{"compound": "clean amorphous Al2O3 surface", "system": "reaction Al(acnac)2* + Hacnac(g) → Al(acnac)3* + H* (on O) (acnac = 4-iminopent-2-en-2-olate) at a top Al atom (originally bonded to 3 O), cell area 1.11 nm²", "method": "rev-vdW-DF2//r2SCAN+rVV10", "remark": "not checked against measurements; a state may be metastable; crowded by its periodic images; one patch of a glass that a learned potential made", "reaction energy for uptake of the ligand [eV]": -0.84}